First-principles data

According to r2SCAN+U+rVV10, MnAgSbO<sub>4</sub>F<sub>2</sub> (P2<sub>1</sub>/c, No. 14) has a heat of formation of -1.72 eV per atom.